compound  space group  system  method  total energy with respect to the P4mm configuration with 29% unlike-atom pairs [meV/atom]
Pb2CdSnTe4  P4/mmm  P4mm order with 57% unlike pairs  PET-MAD-S 1.6 (machine-learned potential)  5.484